{"formula": "Ti2PtNiGe2", "sg": "R3m, #160", "case": "+2% [0001] uniaxial strain, lateral dimensions fixed", "xc": "PBEsol", "remark": "doubtful", "average high-frequency dielectric constant": 21.32, "orientationally averaged refractive index in the long-wavelength limit": 4.618}
{"formula": "Sr2Sc2Si2PN5", "sg": "P1, #1", "xc": "r2SCAN+SOC", "remark": "doubtful", "directionally averaged hole effective mass (harmonic mean) [m₀]": 1.494}